Computed values

formula & space group & case & method & calculated E$_{gap}$ [eV] & experiment \\
\hline
Hg3CdAs2I2 & Pmc21 & - & r2SCAN+rVV10 & 0.92 & - \\
cadmium silicon phosphide (CdSiP$_2$) & Pna2$_1$ & start: r²SCAN & GW (G₀W₀@r2SCAN) & 2.47 & CdSiP2 (chalcopyrite, I-42d): band gap 2.1 eV (300 K) \\
PaB$_2$ & P6/mmm & - & r²SCAN & 0.00 & - \\
M-type LuTaO4 & C2/c & - & HSE & 5.75 & - \\
Ag2Ga2TeSe3 & C2 & - & HSE06+D3 & 1.46 & - \\
Na2PdSb & F-43m & - & r²SCAN & 0.00 & - \\
vanadium pentoxide (V$_2$O$_5$) & C2 & - & HSE & 2.96 & V2O5 (Pmmn): band gap 2.23 eV \\
phosphorus pentoxide (P$_2$O$_5$) & Fdd2 & - & DD-r2SCANH & 10.47 & P2O5 (amorphous): optical gap 8.6 eV (UV absorption edge) \\
Ca$_4$ZrTi$_3$O$_{12}$ & R3 & - & HSE & 4.65 & - \\
Tl2Bi2MgTe5 & P3m1 & - & HSE & 1.03 & - \\
BaNiH$_3$ & Pm$\bar{3}$m & - & r²SCAN & 0.00 & - \\
AgYS$_2$ & Fd$\bar{3}$m & - & HSE & 2.83 & - \\
CsYTe2 & R-3m & - & r2SCAN+rVV10 & 1.57 & - \\
hexagonal lanthanum oxysulfide & - & - & HSE & 4.09 & - \\
zirconia (ZrO$_2$) & P4$_2$/nmc & - & r²SCAN & 4.59 & band gap 5.8 eV (tetragonal) \\
TlBiSb & P-6m2 & - & r²SCAN & 0.00 & - \\